C11b PdTi2, (100)-plane biaxial strain: -3% by DFT (PBEsol) -> lowest optical phonon at the zone centre (negative if imaginary) 162.0 cm⁻¹